Calculated properties

Crystal, Space group, Case, Theory, Remark, Result
zinc telluride, -, "substitutional hydrogen on the tellurium site, q = +1, H relaxed off-site to a vacancy–interstitial-like geometry, no electron–phonon scattering, defect density 1e20 cm⁻³", HSE06 (partly with r²SCAN force constants) + T-matrix and Boltzmann transport, the same calculation in r2SCAN missed its lab check on dopants that give free carriers; the defect's scattering is probably a little low, reduction in lattice thermal conductivity at 300 K 61 %; increase in thermal resistivity at 300 K 87 m K/kW
Dy2O3, Ia-3, "Ag on Dy's site, on the 8a site with 6 O neighbours at a mean 2.28 Å", r²SCAN with HSE06 band edges, -, "E_ZPL (electron capture, initial charge -1) 2.84 eV; reorganisation energy λ for electron capture by a centre of charge -1 1.08 eV; average vibrational quantum for electron capture by a centre of charge -1 51 meV; Huang–Rhys factor S (lower bound, electron capture, q = -1) 21.1; classical barrier height Eb for radiationless electron capture at defect charge -1 0.72 eV; 300 K emission peak width (FWHM) for capture of a CBM electron by the -1 charge state 0.64 eV"
an extra Re atom in amorphous Ti35Al15N50, -, "relaxed from the largest voids, mean over sites", RPBE on r²SCAN geometries, the same calculation in r2SCAN missed its lab check; a learned potential made the glass; single hops understate the barrier to diffusion, Em of the easiest single hop 1.65 eV; solution energy at the easiest hop's saddle against bulk Re 3.87 eV
CH3CH* → CH3C* + H* on the Ni/Si-terminated NiSi(010) surface (lattice parameters b < a < c), -, -, harmonic transition-state theory on optB88-vdW//rev-vdW-DF2, the same calculation in rev-vdW-DF2 missed its lab check on barriers, "base-10 logarithm of the forward reaction rate constant in s⁻¹ at 200 °C 4.7; base-10 logarithm of the forward reaction rate constant in s⁻¹ at 300 °C 6.2; base-10 logarithm of the forward reaction rate constant in s⁻¹ at 400 °C 7.2; log₁₀(k_−1/s⁻¹), reverse step, per site with θ = 1 for each reacting adsorbate, T = 300 °C 7.4"
"hydroxylated monoclinic HfO2(-111) surface (2.3 terminal OH/nm², 2.3 bridging OH/nm²)", -, "O atom (bonded to C) of intact adsorbed RuCpEt(CO)2, surface coverage 0.76 nm⁻²", r²SCAN on r²SCAN+rVV10 geometries, -, "initial-state Bader charge of O (no core hole) -1.15 e; net Bader charge of the core-ionized oxygen atom, core-hole charge included -0.68 e; increase in the adsorbate's Bader electron population with the core hole (an overestimate of the charge transfer) 0.09"
cubic ruthenium monoaluminide, Pm-3m, "chromium diffusing by the vacancy mechanism, occupying the Ru lattice site, associated with a missing Ru atom", r2SCAN, not checked against measurements, solute–vacancy binding energy (positive = attractive) 0.05 eV
cubic metallic rhodium, Fm-3m, "under uniaxial tension along [211], all other stress components relaxed", r2SCAN, "run without spin, though a magnetic state lies lower at the highest stress; past the first instability in r2SCAN", spacing of the Rh-Rh neighbours stretched most by the load at 10% strain in tension 2.878 angstrom; spacing of the Rh-Rh neighbours stretched most by the load at 12.5% strain in tension 2.927 angstrom; spacing of the Rh-Rh neighbours stretched most by the load at 15% strain in tension 2.977 angstrom; spacing of the Rh-Rh neighbours stretched most by the load at 17.5% strain in tension 3.027 angstrom
low-cristobalite SiO2(101) (single-silanol coverage: 4.9 nm⁻²), -, "band of the O-C stretch of CH3 bonded to O (mixed with the Hf-O stretch of O bonded to C and Hf; the higher in wavenumber of 2 such; one mode per cell) at the reacting site after the step O-Hf(OMe)3* + H2S → O-Hf(OMe)2(SH)* + MeOH (earlier: Hf(OMe)4 monomer binds at O-H and loses OMe as MeOH), in-plane cell area of 1.6 nm²", r²SCAN+rVV10, the product may have lower forms, average length of the stretching bonds 1.397 angstrom; Cartesian harmonic force constant k coupling the two atoms along their bond 23.0 eV/Å²; relative contribution of the named vibration to the band 76 %
a shorted capacitor of polar (Pca21) Hf0.5Zr0.5O2 (111) between Pt(111) electrodes, -, "6 cation planes thick, ordered alloy, fcc Pt strained to fit the film, abrupt single-domain model, polarization counted from cubic fluorite, with Ta in place of all the outermost cations and 1/2 O added for each outermost cation at its top interface, polarized toward the top interface", r²SCAN+rVV10, not checked against measurements; an electrode reconstructed, P⊥(mid-film)/P⊥(bulk) 80 %
β-carborundum, -, "substitutional platinum on the silicon site, lowest formation energy configuration for each q", HSE06, not checked against measurements, "shift of the defect formation energy on -1.5% hydrostatic volume change, q = +1, Fermi level pinned at the valence band maximum 130 meV; shift of the defect formation energy on +1.5% hydrostatic volume change, q = +1, Fermi level pinned at the valence band maximum -124 meV; E_f(ε) − E_f(0) for charge state q = +1 with EF at the VBM, biaxial strain ε = -2% in the (001) plane, most favorable orientation 158 meV; E_f(ε) − E_f(0) for charge state q = +1 with EF at the VBM, biaxial strain ε = +2% in the (001) plane, most favorable orientation -144 meV; strain-induced shift in formation energy for the lowest-energy defect orientation, uniaxial stress along [110], -1% strain, q = +1, EF = E_VBM 89 meV; strain-induced shift in formation energy for the lowest-energy defect orientation, uniaxial stress along [110], +1% strain, q = +1, EF = E_VBM -62 meV"
gas-phase proton-transfer reaction IrH3F3 + H2 → IrH4F2 + HF, -, -, PW6B95-D3(BJ)//ωB97X-D3(BJ), "the same calculation in ωB97M-V missed its lab check on transition metals' reaction enthalpies; a species has a lower, rearranged form; strong spin-orbit coupling is left out; a species is a high-lying quartet, not what would really form", ΔH of reaction at 298 K -15.6 kJ mol⁻¹
bare (10-10) face of AlN, -, "F atom (bonded to C; F-C 1.30 Å; one of 2 alike) of intact adsorbed hexafluorobutadiene, surface coverage 1.08 nm⁻²", PBEsol ΔSCF on r²SCAN+rVV10 geometries, "its lab check passed, but had no case like this; at best metastable, as a reacted form is lower", "F 1s core ionization energy (relative to the vacuum level of the surface with no adsorbate, calibrated using one experimental peak) 693.50 eV"
the reaction Ni(acac)2* → Ni(CH3C(O)CC(CH3)O)(acac)* + H* on Al/Ni-terminated NiAl(110) precovered with 1.8 CH3CH(CH2)CH3 per nm², -, "1.64 nm² cell, acac: acetylacetonate", RPBE//rev-vdW-DF2, any barrier to entering the layer is left out, "apparent activation barrier, referenced to the gas-phase reactant 2.65 eV"
Si(100)-2×1 saturated with one NH2 and one H per dimer (NH2 groups aligned on one side of the row), -, "band of the rock of NH2 bonded to Hf and Si (mixed with the twist of NH2 bonded to Hf and Si; one mode per cell) at the reacting site after the step N-H* + Hf(NEtMe)4 → N-Hf(NEtMe)3* + HNEtMe, in-plane cell area of 1.2 nm²", r²SCAN+rVV10, the product may have lower forms, harm. freq. 499 cm-1; ω_harm (D in place of H) 411 cm-1
splitting of surface-bound Si3H8 into adsorbed SiH3SiHSiH3 and one hydrogen adatom on the silicon-terminated (10-12) face of NbSi2 precovered with 16.3 fluorine atoms per square nanometer, -, in-plane cell area 1.53 nm², r²SCAN+rVV10//rev-vdW-DF2, the same calculation in rev-vdW-DF2 missed its lab check on clean surfaces' barriers; the layer has a lower arrangement that the search missed; the surface itself rearranges; counts from the reactant's rearranged layer; may include a further rebuilding of the surface, "apparent activation barrier, referenced to the gas-phase reactant 0.64 eV"
excess Ag atom in non-crystalline W39Si23N38, -, "optimized from starting points in the largest free-volume pockets, avg. over sites", r2SCAN, "not checked against measurements; a learned potential made the glass; an estimate, as the glass settled further at some sites", solution energy relative to bulk Ag 0.94 eV
"EtSH adsorbed on fluorinated α-Al2O3(0001), with 5.1 terminal F and 5.1 bridging F per nm²", -, "molecular adsorption, coverage 0.73 nm⁻²", r²SCAN+rVV10, -, surface distortion energy 0.94 eV; ΔE_def of the adsorbate 0.02 eV; ΔE_int of the deformed adsorbate and slab -2.02 eV; nonlocal vdW term of the adsorption energy -0.27 eV
β-phase Si3N4(0001) at coverages of 6.0 NH2 nm⁻² and 6.0 NH nm⁻², -, "reaction N-Si(SiCl3)Cl2* + NH2 → N-Si(SiCl3)Cl(NH2)* + Cl (ligand's substitution by a radical; following N-H* + Si2Cl6 → N-Si(SiCl3)Cl2* + HCl; the grafted Si is bonded to one NH of the surface; SiCl3 = trichlorosilyl), in-plane supercell area of 1.50 nm²", r²SCAN+rVV10, so low a frequency is only rough, lower bound on the imaginary frequency of the transition state 169 cm-1
grain-boundary diffusion of Ir along the (10-12)[1-210] symmetric tilt boundary of hcp Ru, -, -, RPBE, the same calculation in r2SCAN missed its lab check, "activation energy Q for diffusion parallel to [1-210], incl. any defect formation 3.55 eV; activation energy Q for diffusion parallel to [10-1-1], incl. any defect formation 3.97 eV; activation energy in the easiest direction minus the bulk value -1.47 eV; Ea,gb(min) − Ea,bulk + ΔE_seg -1.44 eV"
O vacancy close to the o-HfO2(100)/a-Al2O3 heterointerface, -, "at a depth of 1.0 Å in amorphous Al2O3 from interface 2, with 2 Al and 1 Hf nearest neighbors", r2SCAN, one site in one model; a lower structure may be missing; the same calculation in HSE06 missed its lab check, defect charge transition energy (+2/+1) above the valence band edge of orthorhombic HfO2 2.61 eV
a-Ga-Zn-O (cation ratio Ga:Zn = 1:5), -, "O atom (bonded to 4 Zn; 3.86 Å from the defect) at interstitial H (charge -1; as a hydroxyl; nearest metals Zn at 2.5 Å, Zn at 2.5 Å, Zn at 2.8 Å, Zn at 2.9 Å and Ga at 3.0 Å)", r2SCAN, "such values missed their lab check; a learned potential made the glass; metals trap two of the electrons, and in HSE06 such forms are almost never as stable as charge +1; includes a lasting rearrangement of the glass", oxygen-17 quadrupolar coupling C_Q 3.12 MHz; EFG asymmetry parameter η 0.23
near-interface hydrogen interstitial in a-Al2O3/ML-WSe2, -, "depth 0.4 Å in 1L-WSe2 (from interface 2), 1 O neighbours at q = +1, 1 Al neighbours at q = -1", HSE06+D3(BJ), one site in one model; a metastable level; includes a wider rearrangement of the stack; not converged with the cell's size; a charge may be bound only by the small cell; this method missed its lab check, "defect level (0/-1) above the valence band edge of monolayer WSe2 0.06 eV; (0/-1) transition level below the conduction band minimum of monolayer WSe2 1.69 eV; Fermi level above the amorphous Al2O3 VBM at which charge states 0 and -1 have equal formation energy 2.26 eV; trap depth below the conduction band of amorphous Al2O3, 0/-1 transition 3.18 eV"
a-Ga-Zn-O (cation ratio Ga:Zn = 2:1), -, "Ga atom (bonded to 5 O; 3.63 Å from the defect) at an O vacancy (charge 0; the missing O was bonded to 2 Ga and 1 Zn; nearest metals Ga at 1.4 Å, Ga at 1.6 Å, Zn at 2.4 Å, Ga at 3.1 Å and Ga at 3.3 Å)", LAK on r²SCAN geometries, such values missed their lab check; a learned potential made the glass, ⁷¹Ga C_Q 11.8 MHz
a-In-Zn-O (cation ratio In:Zn = 1:5), -, "O atom (bonded to 1 In and 3 Zn; 3.09 Å from the defect) at two interstitial H from a split H2 (charge 0; as one H on metal and a hydroxyl; the metals nearest to either H are Zn at 1.7 Å, Zn at 1.7 Å, Zn at 2.3 Å, Zn at 2.4 Å and Zn at 2.6 Å)", LAK on r²SCAN geometries, such values missed their lab check; a learned potential made the glass, oxygen-17 quadrupolar coupling C_Q 4.27 MHz
one He atom on free-standing monolayer 1H-WS2 with a vacancy of one W and three of its S neighbours (cut from the upper face), -, at the transition state for permeation, r²SCAN+rVV10, "the defect has reconstructed, with an atom moved to another site", calculated Γ-point band gap (77-atom sheet supercell) 0.51 eV
gas-phase AlH(CH3)2 + HN(CH3)2 ⟶ AlH(N(CH3)2)(CH3) + CH4, -, -, CCSD(T)//ωB97X-D3(BJ), the same calculation in ωB97M-V missed its lab check on activation energies, activation enthalpy ΔH‡ at 298 K for the singlet pathway from isolated reactants 8.6 kJ mol⁻¹
Pd_Ti substitutional defect in amorphous TiSi, -, arithmetic mean over sites, r2SCAN, not checked against measurements; a learned potential made the glass; some hops differ from the host atom's; sites were chosen for an easy hop of the host's atom, binding energy of the solute–V_Ti pair at neighbouring sites (positive = bound) -0.03 eV
bixbyite indium sesquioxide, Ia-3, "substitutional molybdenum on the indium site next to a fluorine interstitial, charge +1, spin 1/2, on the In site with 6 O at a mean 2.19 Å, about C1 symmetry, nucleus: In with 6 O at 2.13 to 2.22 Å, 3.42 Å from the atom with the most spin", HSE06, the isotropic part lacks core polarization, Fermi contact hyperfine parameter a of ¹¹⁵In 133 MHz; ¹¹⁵In dipolar hyperfine coupling T (A∥ = A_iso + 2T) 2.04 MHz
wet-etch reaction in which aqueous F⁻ breaks the Si-Si bond of silicon modeled as a SiH2(SiH3)-SiH3 cluster, -, "6 extra explicit H2O, [etchant] = 1 M, associative alternative to the lowest pathway found", ωB97M-V/C-PCM//B3LYP-D4, "this method missed its lab check; rough, as a constrained structure stands in for a saddle", ΔG‡ at 25 °C (maximum rise in G from the reactants or any prior minimum) 101.7 kJ mol⁻¹
an extra Rh atom in amorphous TeO2, -, "charge +2, Fermi level at mid-gap, mean over cells' lowest sites", DD-PBE0 on r²SCAN geometries, not checked against measurements; a learned potential made the glass, solution energy relative to an isolated Rh atom -3.45 eV
W(CO)6 on the GaN(0001) surface with 3/4 ML NH2 and 1/4 ML NH3 on the top Ga atoms, -, "molecular adsorption, coverage 0.95 nm⁻²", ωB97M-V//r²SCAN+rVV10, not checked against measurements; the slab has an unscreened polarization field, adsorption energy E_ads (negative = exothermic) -0.51 eV
Mo(110)/m-HfO2(010)/Mo(110) stack with 5.6 extra O atoms per nm², -, added Ti atom (bonded to 7 O at 1.92 to 2.32 Å; 3.2 Å into the monoclinic HfO2(010) from the electrode's outer plane) at Ti on Hf's site (3.2 Å into the monoclinic HfO2(010) from the electrode's outer plane) in a stack, LAK ΔSCF on r²SCAN geometries, "atoms' shifts narrowly missed their lab check; one small model of the interface; a final state screened by an electron from the metal, up to 1 eV under the poorly screened one; the oxide's binding energies are probably too high", "Ti 2p3/2 CEBE (zero at EF, scale calibrated to one measured line) 456.66 eV"